First-principles data

According to DFT-r2SCAN, rhombohedral TbOF has an elastic constant (C11) of 251 GPa, an elastic constant (C12) of 109 GPa, an elastic constant (C13) of 104 GPa, an elastic constant (C33) of 225 GPa, an elastic constant (C44) of 82.9 GPa and an elastic constant (C14) of 22.9 GPa.
According to DFT-r2SCAN, CaPd2Pt3 (P6/mmm) has a volume of 18.0 Å³ per atom.
According to r2SCAN shifted to the HSE06 gap, AgRhF5 (C2/c) has a refractive index at 589 nm (nearly perpendicular to the bc plane) of 1.25, a refractive index at 589 nm (along b) of 1.75 and a refractive index at 589 nm (at 9° from c) of 2.08.
At the DFT-r2SCAN level, Pt3AuSn6 (R-3m) shows an absorption of a small sphere in water (400 to 700 nm) of 13 μm²/μm³ and an absorption of a small sphere in water (700 to 1350 nm) of 4.0 μm²/μm³.